Simulation summary

Within r2SCAN+rVV10, RbNa2BP2 (I4/mmm) is found to have a mass per unit volume of 2.18 g/cm³, an energy relative to competing phases of 9 meV per atom and a cohesive energy of 3.25 eV atom⁻¹.
Within r²SCAN, BaPa2O6 (I4/mmm) is found to have a mass per unit volume of 8.85 g/cm³, an energy relative to competing phases of 34 meV per atom and a cohesive energy of 7.26 eV atom⁻¹.
Li4ZnFe3O8 (R-3m) was studied in r²SCAN, where its mass per unit volume equals 4.50 g/cm³, its cohesive energy equals 4.59 eV atom⁻¹ and its D(EF) equals 0.31 per eV per atom.
Within r2SCAN+U, VAsO4 (P21212) is found to have a mass per unit volume of 5.48 g/cm³.
Tl3GaF6 (P21/c) was studied in r2SCAN+rVV10, where its mass per unit volume equals 7.55 g/cm³, its energy relative to competing phases equals -18 meV per atom and its cohesive energy equals 3.92 eV atom⁻¹.
LiCrMo2O8 (P1) was studied in r2SCAN+U, where its mass per unit volume equals 4.89 g/cm³ and its energy relative to competing phases equals 10 meV per atom.
Within r²SCAN, Mo2AlC MAX phase (P63/mmc) is found to have a mass per unit volume of 7.26 g/cm³, an energy relative to competing phases of 65 meV per atom, a cohesive energy of 5.79 eV atom⁻¹ and a D(EF) of 0.43 per eV per atom.
Ag2InAlSe4 (Pc) was studied in r2SCAN+rVV10, where its mass per unit volume equals 5.39 g/cm³, its energy relative to competing phases equals 3 meV per atom and its cohesive energy equals 3.54 eV atom⁻¹.